Computed values

At the r2SCAN+rVV10 on rev-vdW-DF2 geometries level, an ordered monolayer of the thiol C6H6S (R-SH → RS* + ½ H2, R = phenyl) on bare Pt(111) surface (3.75 molecules/nm², 1 per cell) (remark: this kind of calculation missed its lab check; such changes were mostly too negative) shows a work-function modification Δϕ due to the coating of -1.95 eV.